DFT results

Within rev-vdW-DF2, the band of the O-H stretch of OH bonded to Hf (one mode per cell) at the reacting site after the step Hf-O-H* + ZnEt2 → Hf-O-ZnEt* + C2H6 (earlier: HfCl4 binds at O-H and loses Cl as HCl, then H2O replaces the grafted group's Cl with OH, releasing HCl (three times)) on α-cristobalite SiO2(101) with 4.9 single silanols per nm² (1.6 nm² cell) (remark: such values missed their lab check in r2SCAN+rVV10; the product may have lower forms) is found to have a harmonic wavenumber of 3732 cm-1.